First-principles data

[r2SCAN] amorphous Ga-Zn oxide (Ga:Zn = 1:5), O atom (bonded to 4 Zn; 3.09 Å from the defect) at interstitial H (charge -1; as a hydroxyl; nearest metals Zn at 2.2 Å, Zn at 2.4 Å, Zn at 2.4 Å, Zn at 2.4 Å and Zn at 2.8 Å) (remark: such values missed their lab check; a learned potential made the glass; it may ionize in a larger cell; metals trap two of the electrons, and in HSE06 such forms are almost never as stable as charge +1; includes a lasting rearrangement of the glass): nuclear quadrupole coupling constant C_Q of ¹⁷O = 1.02 MHz, quadrupolar asymmetry parameter ηQ = 0.64
[HSE06] Si2CN4 (space group Aea2), interstitial Pd: nearest-neighbour Pd–N distance, charge state +2 = 2.07 angstrom, nearest-neighbour Pd–N distance, charge state +1 = 2.20 angstrom, nearest-neighbour Pd–C distance, charge state 0 = 2.08 angstrom, nearest-neighbour Pd–C distance, charge state -1 = 2.03 angstrom, nearest-neighbour Pd–C distance, charge state -2 = 2.03 angstrom
[HSE06] interstitial H in amorphous In-Hf oxide (In:Hf = 5:1), 155-atom sample no. 3, Fermi level at the conduction band minimum, against ½H2 (remark: a learned potential made the glass; not checked against measurements): E_f at the most stable site (q = +1) = -0.95 eV, E_form at the most stable site (q = -1, hydride only for q = -1) = 0.76 eV
[ωB97M-V//ωB97X-D3(BJ)] product complex of the gas-phase ligand exchange Hf(N(CH3)2)3Cp + Si2H6 → HfH(N(CH3)2)2Cp + CH3N(CH3)SiH2SiH3, multiplicity: singlet (remark: not checked against measurements): 298 K enthalpy referenced to the isolated reactants = 2.8 kJ mol⁻¹
[r2SCAN] tetragonal zirconium(IV) oxide (space group P42/nmc), tetragonal phase, pulled along [110] with every other stress component zero (remark: past the first instability in r2SCAN): separation of the zirconium–oxygen neighbours most extended by the load at 20% applied tensile strain = 2.677 angstrom, separation of the zirconium–oxygen neighbours most extended by the load at 22.5% applied tensile strain = 2.721 angstrom, separation of the zirconium–oxygen neighbours most extended by the load at 25% applied tensile strain = 2.773 angstrom, separation of the zirconium–oxygen neighbours most extended by the load at 27.5% applied tensile strain = 2.822 angstrom, separation of the zirconium–oxygen neighbours most extended by the load at 30% applied tensile strain = 2.877 angstrom, separation of the zirconium–oxygen neighbours most extended by the load at 32.5% applied tensile strain = 2.929 angstrom
[rev-vdW-DF2] bilayer of GaSe-type GaInS2 (S-In-Ga-S from the bottom) on PtSe2 sliding from AbC AccA to AbC BaaB stacking, stacking listed bottom to top, anions in uppercase, layers strained to a common in-plane lattice constant (remark: not checked against measurements): lattice constant = 3.723 angstrom, change in the electrostatic potential discontinuity, top-side minus bottom-side vacuum = -79.6 mV, switchable vertical polarization in 2D (half the absolute difference in areal dipole density between the two states) = 0.352 pC/m
[rev-vdW-DF2] subsurface O_i beneath Co/Si-terminated CoSi(100), weakest-bound O at 5.1 atoms/nm² (4/cell), most stable site at 2.15–4.3 Å depth, others still adsorbed: ν_min(O) (lowest of 3 modes, fixed host) = 467 cm⁻¹, frequency ν of the second stiffest of the three localized O modes with the host held fixed = 582 cm⁻¹, O local vibrational mode (LVM) frequency, highest of three, host frozen = 602 cm⁻¹
[r²SCAN+rVV10] bare (010)-oriented β-Ga2O3 surface, surface O atom (bonded to Ga, and to W of the adsorbate; 0.7 Å above the adsorbate-free surface's top heavy atom) beside reacted WF6 (split into F5W (on Ga and O) and F (on Ga)), adsorption density 0.73 nm⁻² (remark: the surface is metastable, as it has a lower form; other products may be lower): length of the O–Ga bond = 1.89 angstrom, surface–adsorbate O–W bond length = 1.81 angstrom
[r²SCAN+rVV10] clean InAs(110), reaction Sb (adatom) + As (top layer) → Sb (top layer) + As (adatom) (an adatom's exchange into the top layer), 1.57 nm² cell: lower bound on the imaginary frequency of the transition state = 71 cm⁻¹
[HSE06] 2H-MoS2 (space group P63/mmc), C on S's site, net spin 0 μB at charge 0 and 1 μB at charge -1: transition level ε(0/-) measured from the VBM = 0.59 eV, transition level ε(0/-) measured down from the CBM = 0.74 eV
[RPBE//rev-vdW-DF2] SiH2Cl2 adsorbed on Si-terminated Mo3Si(110) precovered with 3.0 CO per nm², 1.35 nm² cell (remark: the same calculation in rev-vdW-DF2 missed its lab check on clean surfaces; an adsorbed state may be short-lived; it may split as it lands): adsorption energy ΔE_ads (exothermic negative) = -0.64 eV, coverage-induced change in adsorption energy from the clean surface (positive if weaker) = 0.13 eV
[ωB97M-V//r²SCAN+rVV10] non-crystalline SiO2 with 4.1 F atoms per square nanometre, etch step (*O)2SiF2 + CF3(g) → (*O)SiF2• + *OCF3 (CF3• breaking the Si-O back bond, from the O side; once the site has reacted with 1 HF), Si site, starting bonds (Å): F 1.56, F 1.57, O 1.60, O 1.60, cell 1.45 nm² (remark: r2SCAN+rVV10 missed its lab check on barriers; a structure isn't fully relaxed; one patch of a glass that a learned potential made; one site of one small amorphous model; semilocal DFT tends to lower or remove radicals' barriers; the surface is metastable, as it has a lower form): transition state energy with respect to the separated reactants = 3.39 eV
[RPBE//rev-vdW-DF2] CH3OH* → CH2OH* + H* on EtCp-precovered Rh(211) (1.7 EtCp/nm²), slab area 1.78 × 10⁻¹⁴ cm² per cell: forward barrier Ea,fwd, referenced to the adsorbed reactant = 0.74 eV, activation energy of the reverse reaction from the separately adsorbed products = 0.86 eV
[r²SCAN ΔSCF on r²SCAN+rVV10 geometries] 1 ML H(fcc)/Ru(0001), surface Ru atom (bonded to 2 H and 9 Ru, and to Hf of the adsorbate; level with the adsorbate-free surface's top heavy atom; one of 2 alike) beside reacted Hf(OEt)4 (turned into C8H21HfO4 (with H from the slab, on Ru)), adsorption density 0.63 nm⁻² (remark: its lab check passed, but had no case like this; other products may be lower): Ru 3d5/2 BE (vs. EF, one-point calibration to experiment) = 279.68 eV, EB(Ru 3d5/2) − EB(substrate Ru 3d5/2) = -0.31 eV, Ru 3d5/2 core-level shift excluding final-state screening, relative to the same line of the substrate = -0.31 eV, final-state relaxation term in BE(Ru 3d5/2) − BE(substrate Ru 3d5/2) = 0.00 eV
[optB86b-vdW on r²SCAN geometries] W2C (space group P-31m), Ca on W's site (remark: not checked against measurements): Ca impurity formation energy, referenced to bulk Ca and bulk W = 0.97 eV
[HSE06 ΔSCF on r²SCAN+rVV10 geometries] bare 4H-polytype SiC(11-20), Si atom (bonded to 3 C and N) of intact adsorbed SiMe3(NMe2), adsorption density 0.93 nm⁻² (remark: its lab check passed, but had no case like this; at best metastable, as a reacted form is lower): Si 2p3/2 core-level binding energy (CLBE, from the surface's pre-adsorption vacuum level, aligned to one measured peak) = 106.81 eV, EB(Si 2p3/2) − EB(substrate Si 2p3/2) = 1.24 eV
[RPBE on r²SCAN+rVV10 geometries] short-circuited Ru(0001)/Pca2_1-ZrO2(111)/Ru(0001) heterostructure, 6 cation planes thick, hcp Ru strained to fit the film, abrupt single-domain model, polarization counted from cubic fluorite, with 1/2 N added for each outermost cation at its top interface, polarized toward the top interface (remark: the same calculation in HSE06 missed its lab check): electron barrier Φe at the interface with negative bound polarization charge = 1.50 eV, Schottky barrier for electrons ΦBn (P toward the contact) = 1.80 eV, p-type SBH (polarization away from the interface) = 2.44 eV, hole SBH at the interface on the head side of the polarization vector = 2.13 eV
[HSE06 ΔSCF] SiO2 on Si0.75Ge0.25(110) biaxially strained to the Si lattice constant, Si atom (bonded to 1 F at 1.58 Å and 3 O at 1.60 to 1.61 Å; bonded to the added F; 5.9 Å into the amorphous SiO2 from the interface) at an O dangling bond (backed by one Si) with F in place of the O (charge 0; 5.8 Å into the amorphous SiO2 from the interface) in a stack (remark: atoms' shifts narrowly missed their lab check; one small model of the interface; the frozen core made Si's shifts 12% too large in test molecules; includes this model's interface dipole): Si 2p binding energy shift referenced to the average in the interior of defect-free Si0.75Ge0.25 = 4.25 eV
[r²SCAN+rVV10] adsorbate-free Al(111), band of the skeletal bend at CH bonded to two C and Ru (mixed with the antisymmetric Ru-C stretch of CH bonded to two C and Ru; the lower in wavenumber of 2 such; 2 modes per cell) at the reacting site after the step RuCp2 → Ru(C5H5)* + C5H5*, computational cell 1.1 nm² in area (remark: not checked against measurements; the product may have lower forms): absolute IR intensity A per cell (E-field perpendicular to the surface) = 0.0 km/mol
[r²SCAN+rVV10] β-Si3N4(10-10) with 4.5 NH2 and 4.5 NH per nm², after adsorbing 6.0 HF per nm², 1.32 nm² cell: Ev of the slab's upper half relative to E_vac = -4.46 eV, local LUMO energy in the slab's upper half (vacuum level as zero) = -0.46 eV
[r2SCAN] amorphous In-Zn oxide (In:Zn = 1:1), In atom (bonded to 6 O; 3.80 Å from the defect) at an O vacancy holding one H (charge -1; as H on metal; the missing O was bonded to 3 In; nearest metals In at 2.1 Å, In at 2.2 Å, In at 2.3 Å, Zn at 3.1 Å and Zn at 3.2 Å) (remark: such values missed their lab check, which had only other elements; a learned potential made the glass; it may ionize in a larger cell; metals trap two of the electrons, and in HSE06 such forms are almost never as stable as charge +1): C_Q(¹¹⁵In) = -76 MHz, quadrupolar asymmetry parameter ηQ = 0.72
[rev-vdW-DF2 on r²SCAN+rVV10 geometries] CaMgSi2O6 in the amorphous state, one Ar atom, at one cell's bottleneck, in a ring of 2 Mg, 4 Si and 6 O atoms, centred 1.27 Å from the nearest atom of the undisturbed glass, closest contact Ar to O 2.69 Å (remark: not checked against measurements; a learned potential made the glass; bonds of the glass change; the top is approximate, as no saddle converged): Ea for permeation (highest transition state on the easiest route through the glass vs. the free gas) = 2.23 eV, diffusion barrier (highest point on the lowest-barrier path through the glass, relative to the lowest-energy site) = 1.79 eV
[PBE0-D3(BJ)/SMD//B3LYP-D4] Si–Br bond scission via acid hydrolysis with H3O⁺(aq) in the post-halogen-etch silicon model cluster Si(SiH3)3–Br, associative pathway, 6 additional explicit waters, etchant concentration 1 mol/L (remark: this method missed its lab check; the change with temperature is unreliable; probably too high, as the hydronium must stay beside the bond): common logarithm of the transition-state theory (TST) rate per bond per second in 1 molar etchant at 80 °C = 5.2, common logarithm of the transition-state theory (TST) rate per bond per second in 1 molar etchant at 160 °C = 4.7
[HSE06 on r²SCAN geometries] amorphous InGaO_x (In/Ga = 1/2), metal with a share of the trapped electrons at an O vacancy (charge 0) (remark: such values missed their lab check, which had only other elements; a learned potential made the glass; some sites may ionize in a larger cell; some sites include a lasting rearrangement of the glass): unsigned ¹¹⁵In QCC (C_Q), avg. of 25 In sites = 317 MHz, minimum magnitude of the ¹¹⁵In quadrupolar coupling constant C_Q over 25 In sites = 111 MHz, magnitude of the ¹¹⁵In NQCC C_Q, highest of 25 In-occupied sites = 523 MHz, ¹¹⁵In NQCC (C_Q) magnitude scatter (1σ, N = 25 In sites) = 104 MHz, site-averaged magnitude of C_Q for ¹¹⁵In coordinated to 3 O (5 sites) = 387 MHz, site-averaged magnitude of C_Q for ¹¹⁵In coordinated to 4 O (14 sites) = 289 MHz